{"formula": "NH₄PBr₄", "sg": "P2₁", "xc": "r²SCAN+D4", "ΔHf [eV per atom]": -0.49}
{"formula": "LiGdSiO₄", "sg": "I-4", "xc": "DFT (PBE)", "ΔHf [eV per atom]": -2.88}
{"formula": "K₅AuBi₂", "sg": "I4/mcm", "xc": "r²SCAN+rVV10", "ΔHf [eV per atom]": -0.39}
{"formula": "Na2FeAuF6", "sg": "I4/mmm", "xc": "r²SCAN+U", "ΔHf [eV per atom]": -2.15}